DFT results

r2SCAN predicts that Sr2InIrO6 [C2/m] has a ∂Eg/∂p of -7.9 meV/GPa, a computed V(dE_g/dV) of 1.24 eV, a computed direct band gap deformation potential ∂Eg,dir/∂ln V of 0.79 eV, a fractional change in magnetic moment per fractional change in volume of 0.25 and a hydrostatic bulk modulus of 157 GPa.

r2SCAN predicts that La7Pd2Zn [P4/mbm, No. 127] has a 3d orbital population per Zn atom (occupied states) of 9.9 and a barycentre of the filled part of the Zn 3d band referenced to the Fermi energy of -7.10 eV.

r2SCAN predicts that ordered Sn0.5Ge0.5P [Ima2, No. 46] has an average QTAIM charge of Sn of 0.93 e, an average QTAIM charge of Ge of 0.59 e and an average QTAIM charge of P of -0.76 e.

r²SCAN+rVV10 predicts that Ac5GaTe8 [I-4, No. 82] has a mean atoms-in-molecules (AIM) basin volume for Ga of 24.3 Å3, a mean atoms-in-molecules (AIM) basin volume for Ac of 26.5 Å3 and a mean atoms-in-molecules (AIM) basin volume for Te of 41.7 Å3.

r2SCAN predicts that CsLi2(OH)3 [P21/m, No. 11] has a shear elastic modulus of 15.6 GPa, a Young's modulus of elasticity of 39.3 GPa, a Poisson's ratio σ of 0.26, a D_calc of 3.22 g/cm3, a hydrostatic bulk modulus of 25.5 GPa and a universal anisotropy index A^U of 1.3.

r²SCAN+rVV10 predicts that Na2TlSbCl6 [R3] has a bulk-to-shear modulus ratio of 3.86, a vl of 2.80 km s⁻¹, a transverse wave speed cT of 1.23 km s⁻¹, a vm of 1.39 km s⁻¹, a Debye characteristic temperature of 136 K and a κL,min of 0.32 W/(m·K).

r²SCAN+rVV10 shifted to the HSE06 gap gives CaAu2GeS4 [I222] a computed offset of the absorption onset above the band gap of 1.01 eV, an energy at which direct absorption first reaches 10 per micrometre of 3.38 eV, an α_direct at λ = 589 nm of 0.00 per μm and an ideal solar cell efficiency for a 0.5 μm thick absorber with direct absorption only of 8.2 %.

r2SCAN gives Pd8AuGa2 [C2/m] a volume of 15.0 Å^3/atom.

r2SCAN predicts that Ca2Co3Rh2B4 [Fmmm, No. 69] has a 450 nm reflectance of 47 %, a 550 nm reflectance of 53 %, a 633 nm reflectance of 55 % and a 650 nm reflectance of 55 %.

r²SCAN+rVV10 gives Sr2LaUS6 [P21/c, No. 14] an E_form of -2.17 eV per atom.

r²SCAN+rVV10 predicts that AlPS4 [I222, No. 23] has a splitting of the top two valence bands of 0.82 eV.

r²SCAN+U predicts that K2Na4Fe2O5 [P42/mnm, No. 136] has an E_form of -1.52 eV per atom.

r²SCAN+rVV10 predicts that Cs2MgPo2 [Ibam, No. 72] has a Mg–Po nearest-neighbor distance of 2.90 Å and a Cs–Po nearest-neighbor distance of 3.92 Å.

r²SCAN+U gives Li6CrBr8 [I4/mmm] a Cr–Br nearest-neighbor distance of 2.58 Å and a Li–Br nearest-neighbor distance of 2.72 Å.

HSE06 predicts that Ca2ZnSb2 [Pnma, No. 62] has a computed VBM–CBM gap of 0.56 eV.

r2SCAN gives Nb7Ru [I4/mmm, No. 139] a shear elastic modulus of 61.9 GPa, a Young's modulus of elasticity of 168 GPa, a Poisson's ratio σ of 0.36, a D_calc of 9.00 g/cm3, a hydrostatic bulk modulus of 194 GPa and a universal anisotropy index A^U of 0.53.

r2SCAN gives La3Ir7Ge2 [R-3m, No. 166] a volume-specific absorption cross-section σ_abs/V of a small sphere in H₂O (400–700 nm) of 13 μm²/μm³ and a volume-specific absorption cross-section σ_abs/V of a small sphere in H₂O (700–1350 nm) of 2.8 μm²/μm³.

r2SCAN predicts that LaAg8Al4 [I4/mmm, No. 139] has a mean atoms-in-molecules (AIM) basin volume for La of 21.8 Å3, a mean atoms-in-molecules (AIM) basin volume for Ag of 20.6 Å3 and a mean atoms-in-molecules (AIM) basin volume for Al of 12.3 Å3.

r²SCAN+rVV10 gives C2H6N2S [P-1, No. 2] a mean atoms-in-molecules (AIM) basin volume for C of 8.0 Å3, a mean atoms-in-molecules (AIM) basin volume for H of 4.7 Å3, a mean atoms-in-molecules (AIM) basin volume for N of 14.7 Å3 and a mean atoms-in-molecules (AIM) basin volume for S of 31.1 Å3.

r2SCAN predicts that YbMgNi4 [F-43m, No. 216] has a shortest Ni–Ni distance of 2.43 Å, a Mg–Ni nearest-neighbor distance of 2.86 Å and an Yb–Ni nearest-neighbor distance of 2.87 Å.

r2SCAN gives BaMg2In4Al [R-3m] a volume-specific absorption cross-section σ_abs/V of a small sphere in H₂O (400–700 nm) of 9.8 μm²/μm³ and a volume-specific absorption cross-section σ_abs/V of a small sphere in H₂O (700–1350 nm) of 2.3 μm²/μm³.

r2SCAN gives Sc2FeCoGa4 [Pm, No. 6] a Sc-3d N(EF) per eV per Sc atom of 0.52, a Fe-3d N(EF) per eV per Fe atom of 0.76, a Co-3d N(EF) per eV per Co atom of 0.63, a Ga-4s N(EF) per eV per Ga atom of 0.021 and a Ga-4p N(EF) per eV per Ga atom of 0.17.

r2SCAN gives LaNiAl3 [Pnma, No. 62] a 3p orbital population per Al atom (occupied states) of 2.2 and a barycentre of the filled part of the Al 3p band referenced to the Fermi energy of -3.03 eV.

r²SCAN+rVV10 gives Tl2HgIn2Cl6 [P-1] a 6s orbital population per Tl atom (occupied states) of 1.9, a centre of gravity of the occupied Tl 6s states with respect to the top of the valence band of -3.52 eV, a 6p orbital population per Tl atom (occupied states) of 0.8, a 5d orbital population per Hg atom (occupied states) of 10, a centre of gravity of the occupied Hg 5d states with respect to the top of the valence band of -4.96 eV and a 5s orbital population per In atom (occupied states) of 1.0.

r2SCAN predicts that adolfpateraite (KUO2(SO4)(OH)·H2O) has a bandgap (r2SCAN, SOC not included) of 2.65 eV.

r2SCAN gives AgGa(SeO4)2 [C2/m, No. 12] a bulk modulus B0 of 50 GPa.

r²SCAN+rVV10 predicts that RbKNpBr6 [P-31c, No. 163] has an average electron effective mass of 45.00 mₑ.

r2SCAN predicts that Hf4C2As [Cmcm, No. 63] has a plasma frequency of 3.03 eV, an rms band velocity at the Fermi level of 4.63 ×10⁵ m/s, a ρ0 × λ of 26.1 ×10⁻¹⁶ Ω m², a minimum plasma frequency of 2.23 eV, a largest intraband plasma frequency of 3.70 eV and a product of resistivity and electron mean free path along the most favourable axis of 18.1 ×10⁻¹⁶ Ω m².

r2SCAN gives Ho2Ni3B6 [Cmmm, No. 65] an E_form of -0.64 eV per atom.

r2SCAN predicts that BaAlSi [Pnma] has an average imaginary part of the interband relative permittivity (800–2500 nm) of 20.

r2SCAN predicts that Y2Au3GaAl4 [P-4m2, No. 115] has a stiffness coefficient c11 of 166 GPa, a stiffness coefficient c12 of 57.7 GPa, a stiffness coefficient c13 of 91.5 GPa, a stiffness coefficient c33 of 152 GPa, a stiffness coefficient c44 of 38.6 GPa and a stiffness coefficient c66 of 40.5 GPa.

r²SCAN+rVV10 predicts that Hg2AsF6 [C2/m, No. 12] has a mean atoms-in-molecules (AIM) basin volume for Hg of 26.2 Å3, a mean atoms-in-molecules (AIM) basin volume for As of 5.0 Å3 and a mean atoms-in-molecules (AIM) basin volume for F of 14.1 Å3.